| crystal | symmetry | system | method | remark | result |
|---|---|---|---|---|---|
| FeCo2Ir2ZnGa2 | P4mm | - | HSE06 | - | formation energy -0.40 eV per atom |
| Zn2LiGaSe4 | Amm2 | - | r2SCAN | - | onset of strong absorption (10 per μm) 2.783 eV; reflectance at 589 nm 21.84 %; refractive index at 589 nm 2.750; extinction coefficient at 589 nm 0.106; refractive index at 193 nm 2.208; extinction coefficient at 193 nm 1.832 |
| LaP | Pm-3m | - | PBEsol | doubtful: the cell is unstable against strain in DFT | elastic constant C11 123.5 GPa; elastic constant C12 56.76 GPa; elastic constant C13 55.23 GPa; elastic constant C33 126.5 GPa; elastic constant C44 -15.13 GPa |
| ordered Si0.5Ge0.5 | P-6m2 | - | PBEsol | - | lattice constant a 3.902 Å; lattice constant c 6.443 Å; density 3.937 g/cm³; mean distance to the nearest neighbour 2.378 Å |
| Cs2ZnClI3 | Immm | using the Cs2CdClI3 cell parameters | r2SCAN | - | calculated band gap 2.19 eV |
| In3As2Sb | Immm | - | r2SCAN | - | lattice constant a 4.032 Å; lattice constant b 5.851 Å; lattice constant c 12.58 Å; density 6.892 g/cm³; mean distance to the nearest neighbour 2.823 Å; shortest distance from As to its first shell of neighbours 2.782 Å |
| C16H12N2O8PtS4 | P-1 | 4 GPa | r2SCAN+rVV10 | - | electron effective mass 1.05 electron masses |
| Fe3Cu2 | R-3m | - | HSE06 | not the ground state | magnetic moment 1.74 μB per atom |
| CTe2 | Pbcn | at 0.5 GPa | DSH | - | calculated band gap 1.46 eV |
| Li3AgI4 | Amm2 | - | HSE06 | - | density 3.920 g/cm³; mean distance to the nearest neighbour 2.785 Å |
| V4CoNi3Si4 | Pmm2 | - | r2SCAN+rVV10 | - | volume 13.3 Å³ per atom |
| PbGa2 | I4/mmm | - | PET-OMat-S (machine-learned potential) | - | lowest optical phonon at the zone centre (negative if imaginary) 50.59 cm⁻¹ |
| CaRu2S5O | Cm | under uniaxial strain of -2% in the [100] direction | CHGNet 0.3.0 (machine-learned potential) | - | energy relative to the unstrained cell 1.183 meV/atom; uniaxial stress, positive in tension -1.160 GPa |
| BaAl2PbO6 | R-3 | - | PBEsol | - | electron effective mass 0.47 electron masses |
| In2Ga4SeS5 | Cm | [010], [100] shear strain component = +5.4% | HSE06+D3(BJ) | - | calculated band gap 1.95 eV |
| Na2MnS2 | Ibam | - | PBEsol | not the ground state | lowest optical phonon at the zone centre (negative if imaginary) 62.80 cm⁻¹ |